Calculated properties

PPt₃Se₄Y₈ in R3̄m, neutral Y vacancy (V_{Y}) (next to 3 Pt and 3 Se), 32-atom supercell by PBEsol -> D(E) averaged from about 0.4 eV below to about 0.4 eV above E_F 0.582 states/eV per atom
Ca₂Ni(001) slab in Cmcm, thickness t = 9.9 Å by LDA -> E_vac − E_F 2.62 eV
CoGe₄Pt₂(010) slab in C2/m, thickness t = 8.3 Å by r2SCAN+rVV10 -> surface energy σ 1.61 J m⁻²
ClCsF₆ in R3̄m by PET-MAD-S 1.6 (machine-learned potential) -> formation energy from the elements -1.31 eV atom⁻¹
Al₄N₃P in P3m1, Ge at the P position (Ge_{P}), 1 of 4 replaced by LDA (remark: doubtful: it includes the strain energy of another functional's geometry) -> ΔE_sub 1.34 eV
C₂VZr₃ in P6₃/mmc, neutral C vacancy (Vac_{C}), 36-atom supercell by PBEsol (remark: not the ground state; doubtful: the cells may differ in a second way, such as a distortion that only some of them made, so their differences needn't come from the stated change) -> D(E) averaged from about 0.4 eV below to about 0.4 eV above E_F 0.731 states/eV per atom, spin polarisation in the vicinity of the Fermi level 5.77 %, net spin magnetic moment per cell 4.329 μB, largest atomic spin magnetic moment 1.051 μB
Cu2TeCl6, neutral Te vacancy in a sheet, 36-atom cell by r2SCAN -> net spin magnetic moment per cell 4 μB, largest atomic spin magnetic moment 0.415 μB
Al₄CuNi₂Pt in P4mm by r2SCAN+rVV10 -> theoretical electronic band gap 0.00 eV
CoNi₄Pd(112̄0) slab in P3m1, thickness t = 5.1 Å by HSEsol (remark: doubtful: it includes the strain energy of another functional's geometry) -> surface energy σ 1.82 J m⁻²
F₆MgMo in R3̄, neutral Mg on the Mo site (Mg_{Mo}), 32-atom supercell by PBEsol -> D(E) averaged from about 0.4 eV below to about 0.4 eV above E_F 0.331 states/eV per atom, spin polarisation in the vicinity of the Fermi level 98.61 %, net spin magnetic moment per cell 4 μB, largest atomic spin magnetic moment 0.796 μB
AsIn₇P₆ in Imm2 by r2SCAN+rVV10 -> theoretical largest eigenvalue gap in the neighborhood of the Fermi level 0.868 eV, theoretical HOMO-LUMO energy gap ΔE_HL 0.868 eV
TiCuAl4 in I4/mmm, neutral Cu vacancy, 24-atom cell, from the pure elements by PET-OMat-S (machine-learned potential) -> formation enthalpy 1.35 eV
HfTi2RuO8 in Pmmm by r2SCAN+rVV10 (remark: not the ground state) -> D(E) averaged from about 0.4 eV below to about 0.4 eV above E_F 0.126 states/eV per atom, spin polarisation in the vicinity of the Fermi level -96.50 %, largest atomic spin magnetic moment 1.254 μB
Br₂S₂Zr, neutral Zr vacancy (V_{Zr}) in a sheet, 30-atom supercell by r2SCAN+D3(BJ)-ATM -> ionization potential (IP) 6.32 eV
CdSe₄Sn₃(110) slab in P4/mmm, thickness t = 14.7 Å by r2SCAN -> average nearest-neighbor distance ⟨d_NN⟩ 2.819 Å, slab thickness between the outermost nuclei 11.82 Å, minimum interatomic distance 2.744 Å
HfO₄Ti in Pnc2, neutral Ti vacancy (V_{Ti}), 24-atom supercell by HSE06 -> average outward relaxation of the first-neighbor shell around the defect 0.299 Å, max. displacement of host atoms 0.564 Å
AuCsF₆ in R3̄m by PBEsol+D3 -> theoretical electronic band gap 1.91 eV
Sr5O4 in I4/m by PBEsol -> lowest optical phonon frequency at Γ (imaginary shown as negative) 100.7 cm⁻¹
CoMn(100) slab in Pmma, thickness t = 5.8 Å by r2SCAN+SOC -> magnetic moment per atom 2.52 Bohr magnetons per atom
CsCl-type AlY by PBEsol -> Poisson's ratio (Voigt–Reuss–Hill average) 0.259
Al₃Fe₄Si in P4/mmm by PBEsol -> polycrystalline shear wave velocity 4.451 km s⁻¹, Debye temperature from elastic constants 658.8 K
C₄HfMo₂N₂Ti₃ in C2 by TM (remark: doubtful: the cell and its end members may not have kept one structure) -> enthalpy of mixing ΔH_mix from the Imm2 end members Hf₂MoC₂N and Ti₂MoC₂N 6.299 meV per atom
AuBr₆Cs₂Mn(100) slab in I4/mmm, thickness t = 3.9 Å by HSE06 -> magnetic moment per atom 0.40 Bohr magnetons per atom
Ba₄NO₅Sr₂ in C2, two dopants in close proximity by TASK -> net spin magnetic moment per cell 2 μB, largest atomic spin magnetic moment 0.716 μB
Al₃Cu(112̄0) slab in R3̄m, thickness t = 5.6 Å by LDA (remark: doubtful: it includes the strain energy of another functional's geometry) -> surface energy σ 1.33 J m⁻²
Zr3Pt3ZnAl2 in Amm2 by r2SCAN+SOC -> D(E) averaged from about 0.2 eV below to about 0.2 eV above E_F 0.478 states/eV per atom
CaO₆SrZr₂ in I4̄2m by rigid-ion Morse (force field) -> enthalpy of mixing ΔH_mix from the I4/mcm end members SrZrO₃ and CaZrO₃ 2.173 meV per atom
GeLaMg₂Sn in I4mm by OFR2 -> theoretical electronic band gap 0.00 eV
AuCoCuSn₃ in P3̄m1, Fe at the Cu position (Fe_{Cu}), 1 of 6 replaced by PBEsol (remark: doubtful) -> spin polarisation in the vicinity of the Fermi level -5.25 %, net spin magnetic moment per cell 2.097 μB
As₂BaMg₂(100) slab in I4/mmm, thickness t = 8.6 Å by PET-OMat-S (machine-learned potential) -> surface energy σ 0.73 J m⁻²
ZnIn2SiO6 in R-3, Sn substituting for Si, 1 in 4 by r2SCAN -> lattice parameter a 5.330 Å, lattice constant c 13.31 Å, average distance from the impurity site to the 6 nearest atoms 2.029 Å, ΔV/V (per-atom volumes) 4.899 %
Al₂Zr₃(100) slab in P4₂/mnm, thickness t = 15.2 Å by EAM (force field) -> surface energy σ 1.19 J m⁻²